Simulation summary

- ScTlGeBr6 (space group P312, No. 149): PET-MAD-S 1.6 (machine-learned potential) bulk modulus 15 GPa
- barium lanthanum zirconium oxide (Ba2LaZrO6) (space group C2/m, No. 12): DFT-HSE06 bulk modulus 103 GPa